Simulation summary

Crystal, Symmetry, Case, Functional, Remark, Result
α-cristobalite SiO2(101) with 4.9 single silanols per nm², -, "reaction O-Hf(C5H5)(NMe2)2* + H → O-Hf(C5H5)(NMe2)* + HNMe2 (ligand's removal by a hydrogen atom; following O-H* + HfCp(NMe2)3 → O-Hf(C5H5)(NMe2)2* + HNMe2; the grafted Hf is bonded to one O of the surface), 1.63 nm² cell", r²SCAN+rVV10, not checked against measurements; other bonds change too, "reaction energy from separated reactants to separated products -0.33 eV; product-complex energy relative to the separated reactants (products adsorbed, not yet desorbed) -1.46 eV; energy needed to release the adsorbed product into the gas phase 1.13 eV"
gas-phase reaction [WCl5]2 → 2 WCl5, -, -, ωB97M(2)//PBE0-D3(BJ), not checked against measurements; a ground state's spin is unsure; spin-orbit coupling is treated only roughly, dissociation enthalpy (T = 298 K) 87.2 kJ/mol
"hydroxylated monoclinic HfO2(-111), with 2.3 terminal OH and 2.3 bridging OH per nm²", -, "O atom (in Cl3MoO; bonded to Mo) of the adsorbed product of the step O-H* + MoOCl4 → O-MoOCl3* + HCl, coverage 0.76 per nm²", r²SCAN ΔSCF on r²SCAN+rVV10 geometries, "not checked against measurements; the product may have lower forms; less sure, as electrons probably drifted into a level that the hole pulls down", "ΔE_B(O 1s) relative to Mo-bonded O in MoOCl4 gas -3.00 eV; O 1s core-level shift minus its initial-state part, relative to O bonded to Mo in gas-phase MoOCl4 -1.13 eV"
clean W(110) compared with amorphous SiO2 with an OH density of 4.1 nm⁻², -, "initial uptake of tricarbonyl(trimethylenemethane)ruthenium after the inhibitor aniline (100 Pa; a full layer wherever it stays), precursor at 10 Pa", transition-state theory on optB88-vdW//r²SCAN+rVV10 (no better than guessing on published processes), "r2SCAN+rVV10 missed its lab check on sticking probabilities; first steps on ideal surfaces, not a film's selectivity; one patch of a glass that a learned potential made; the reference surface relaxed to a lower form; the slab has a lower form; this approach missed its lab check on selectivity; uptake on W(110) may be too high", log10 of the uptake rate ratio of W(110) to SiO2 at 150 °C 4.6
zinc-blende carborundum, -, "F(C), in its lowest form at each charge", DFT-HSE06, not checked against measurements, "relaxation volume for q = +1, E_F at the VBM 4.3 Å^3; relaxation volume at charge +1, Fermi level at the bottom of the conduction band 3.8 Å^3; lower bound over defect orientations of the formation energy change per unit tensile biaxial strain in the (001) plane, charge +1, Fermi level at VBM -171 meV/%; (dE_f/dε_∥)_max over orientations, (001) biaxial strain, tension positive, q = +1, E_F = E_VBM 97 meV/%; strain sensitivity of the defect formation energy under [110] uniaxial tensile stress, signed minimum over orientations (q = +1, Fermi level at VBM) -90 meV/%; max. dE_f/dε over orientations (uniaxial stress ∥ [110], tensile ε > 0, q = +1, E_F = E_VBM) 103 meV/%"
gas-phase dissociative ionization e⁻ + As(iPr)Cl2 → As(iPr)Cl + Cl⁺ + 2 e⁻, -, -, CCSD(T)//ωB97X-D3(BJ), not checked against measurements, thermodynamic threshold (T = 0 K) 16.21 eV
gas-phase dissociation YCl2(SMe) → YCl2 + SMe, -, -, r²SCAN-D4//ωB97X-D3(BJ), not checked against measurements, bond dissociation energy at 0 K 3.70 eV
amorphous InGaZnO4 of low density (5.53 g/cm³), -, "In atom (bonded to 5 O at 2.06 to 2.36 Å), defect-free, quenched sample 8", DFT-r2SCAN, "such values missed their lab check, which had only other elements; a learned potential made the glass", quadrupole coupling constant C_Q of ¹¹⁵In 471 MHz; EFG asymmetry parameter η 0.34
the aqueous cleavage of the Zr-O bond of Zr(OH)3-OSi(OH)3 (a cluster model of a silicate of Zr) by water, -, "3 further explicit waters, in pure water, hydrolysis", ωB97M-V/C-PCM//B3LYP-D4, "this method missed its lab check; the metal has fewer neighbors than in many solids, so may react far more easily than its film; the metal may hold too few waters; ωB97M-V's barriers on metals are below measured ones; forms with a further bridge, which can be much lower, were left out", "Δ‡G at 25 °C (greatest increase from the reactants or any preceding local minimum) 63.8 kJ/mol; log₁₀(k_TST/s⁻¹) per bond (pure H₂O, 25 °C) 1.6"
amorphous GaZnO_x (Ga/Zn = 5/1), -, "Ga atom (neighbours O at 1.81, 1.84 and 1.86 Å; nearest metal Ga at 2.84 Å; 1.74 Å from the defect) with the most spin in its sphere at an O vacancy holding one H (charge 0; as H on metal; the missing O was bonded to 3 Ga; nearest metals Ga at 1.6 Å, Ga at 1.7 Å, Ga at 1.9 Å, Zn at 3.2 Å and Ga at 3.3 Å)", DFT-r2SCAN, not checked against measurements; a learned potential made the glass; this method's Ga and In couplings were 30 to 70% too small in two measured radicals; the isotropic part lacks core polarization; this form is never the stable one in HSE06, ⁶⁹Ga Fermi-contact hyperfine constant 1633 MHz; ⁶⁹Ga principal hyperfine coupling (smallest in magnitude) 1571 MHz; ⁶⁹Ga hyperfine coupling A_yy (intermediate-magnitude principal value) 1572 MHz; gallium-69 principal hyperfine parameter A of largest magnitude 1755 MHz
oxidation of the Si–H bond in the silicon cluster model Si(SiH3)F2–H by aqueous H2O2, -, "3 further explicit waters, etchant at 1 mol/L, multistep oxidation", PBE0-D3(BJ)/SMD//B3LYP-D4, this method missed its lab check, "G_rel of the reactant complex (RC) at 25 °C, with the infinitely separated reactants set to zero 26.5 kJ/mol; Gibbs free energy of the first transition state (Si-O bond formation and H transfer) relative to the separated reactants at 25 °C 30.0 kJ/mol; free energy of the adduct intermediate relative to the isolated reactants at 25 °C 27.9 kJ/mol; relative Gibbs energy of TS2 at 25 °C (forming H-O, breaking Si-H and O-O, transferring H, separated reactants = 0) 73.9 kJ/mol; relative free energy of the product complex (PC) at 25 °C, with the sum of the isolated reactants set to zero -438.3 kJ/mol"
TiCl3 + I⁻ channel of DEA to gaseous TiCl3I, -, -, ωB97M-V//ωB97X-D3(BJ), "not checked against measurements; unsure, as CCSD(T) disagrees", thermodynamic threshold (T = 0 K) -0.90 eV
H3O⁺-mediated Si–C bond hydrolysis in Si(NH2)3–CH2SiH3 (SiCN cluster model) in aqueous solution, -, "3 further explicit waters, etchant at 1 mol/L, associative path", LC-ωPBE-D3(BJ)/SMD//B3LYP-D4, "this method missed its lab check; the change with temperature is unreliable; probably overstates the barrier, as another protonated group would leave first", "log10 k (Eyring, per bond, k in s⁻¹, 80 °C, 1 M etchant) -8.9; log10 k (Eyring, per bond, k in s⁻¹, 160 °C, 1 M etchant) -4.9"
P-doped amorphous SiO2 (PSG) with eight Si atoms for every P atom (simulation cell Si32P4O74), -, "reaction P-O + NH3 → P-NH2 + H-O of one molecule with one P-O bond, at one 1.55 Å bond picked as typical, with the attacked P bonded to 4 O, and the leaving O to 1 P and 1 Si at an angle of 147° to the bond", r²SCAN on r²SCAN+rVV10 geometries, not checked against measurements; the glass is a bond-switching model, initial-state energy (molecule next to the bond) referenced to the free gas and the bare glass -0.12 eV
CoCl2(10-14), -, "reaction Co* + 2 Cl* → Co vacancy + CoCl2(g) at a top Co atom (originally bonded to 5 Cl), 1.49 nm² cell", RPBE//r²SCAN+rVV10, not checked against measurements, etch product desorption energy 0.88 eV
isolated neutral K–Nb atom pair, -, "lowest electronic state found, positive if the Nb end is positive", scalar-relativistic r²SCAN, -, dipole moment at a separation of 2 Å -5.92 D; dipole moment at a separation of 2.2 Å -5.75 D; dipole moment at a separation of 2.4 Å -5.70 D; dipole moment at a separation of 2.6 Å -5.77 D
bare Al(111), -, "surface Al atom (bonded to 9 Al, and to C of the adsorbate; 0.2 Å above the adsorbate-free surface's top heavy atom) beside intact adsorbed acetic acid, coverage 0.91 per nm²", r²SCAN on r²SCAN+rVV10 geometries, -, "ground-state q_Bader(Al) 0.67 e; final-state Bader charge of Al, including the core-hole charge -0.69 e"
monoclinic zirconium(IV) oxide, P21/c, "F(O), charge 0, spin 1/2, on the O site with 3 Zr at a mean 2.09 Å, about C1 symmetry, nucleus: F with 3 Zr at 2.19 to 2.28 Å and 1 O at 2.49 Å, part of the defect, 2.22 Å from the atom with the most spin", r²SCAN on HSE06 geometries, -, Voronoi spin population of the atom 0.010 electrons
CH3CCHC(CH)O* + O* -> CH3CCHC(C)O* + OH* on Mo (321), -, -, harmonic transition-state theory on r²SCAN+rVV10//rev-vdW-DF2, the same calculation in rev-vdW-DF2 missed its lab check on barriers, "log10 of the forward rate constant in s⁻¹ at 200 °C, per site at unit coverages 1.0; log10 of the forward rate constant in s⁻¹ at 300 °C, per site at unit coverages 3.1; log10 of the forward rate constant in s⁻¹ at 400 °C, per site at unit coverages 4.6; common logarithm of the rate constant of the back reaction in s⁻¹ per site, at 300 °C and unit coverages 4.0"
HfF4(100), -, "reaction Hf(hfac)3* + F* → Hf vacancy + HfF(hfac)3(g) at a top Hf atom (originally bonded to 6 F), 1.52 nm² cell", ωB97M-V//r²SCAN+rVV10, not checked against measurements; a state may be metastable; crowded by its periodic images, etch product desorption energy 3.63 eV
clean MgO(100), -, "ligand transfer O* + SOCl2 → O-SOCl* + Cl*, which hands Cl to a top Mg atom (originally bonded to 5 O), 1.41 nm² cell", rev-vdW-DF2//r²SCAN+rVV10, not checked against measurements; the ligand ends on another atom, reaction energy with the separated reactants as the zero of energy -0.77 eV
CH3CHNCH3 adsorbed on the Cu(111) surface, -, -, r²SCAN+rVV10//rev-vdW-DF2, the same calculation in rev-vdW-DF2 missed its lab check on binding energies, "ΔG of adsorption at 200 °C and a pressure of 10 Pa, harmonic adsorbate model 0.27 eV; ΔG of adsorption at 300 °C and a pressure of 10 Pa, harmonic adsorbate model 0.51 eV; ΔG of adsorption at 400 °C and a pressure of 10 Pa, harmonic adsorbate model 0.75 eV"
β-Si3N4(0001) facet functionalized with F at 6.0/nm² and NH at 6.0/nm², -, "ligand transfer F* + Sn(acac)2 → acac* + SnF(acac), which hands acac to a top Si atom (originally bonded to 3 N and 1 F), 1.50 nm² cell", RPBE//r²SCAN+rVV10, not checked against measurements; the product has a lower form, reaction energy from the separated reactants to the separated products 1.12 eV; energy of the desorbed gaseous product relative to its adsorbed state -0.51 eV
Si2N2O, Cmc21, "Co on Si's site, in its lowest form at each charge", DFT-r2SCAN, the supercell may bias an open shell's anisotropy; not checked against measurements, "formation energy shift per percent of tensile biaxial (001) strain, q = -2, at E_F = E_V -235 meV/%; first derivative of the defect formation energy with respect to tensile strain, [100] uniaxial stress, q = -2, Fermi level pinned at the top of the valence band -127 meV/%"